Simulation summary

Compound, Space group, Case, Theory, p-type carrier mobility at 600 K computed with AMSET [cm²/Vs], Second-best-axis μp at 600 K computed with AMSET [cm²/Vs], Ratio of POP to total scattering rate for holes in the pristine crystal at T = 600 K [%], Hole POP scattering rate at 600 K (undoped crystal) [per ps], μp from AMSET at 600 K and 10¹⁹ holes/cm³ [cm²/Vs], "Hole conductivity σp from AMSET (10¹⁹ holes/cm³, 600 K) [S/cm]"
AgCu3O2, Cmce, "temperature: 600, bands: hse06, carriers: holes, doping: 19", "AMSET without the carriers' screening of phonons (r2SCAN's bands fitted to HSE06's, with spin-orbit coupling)", 10, 6, 87, 133.3, 7, 12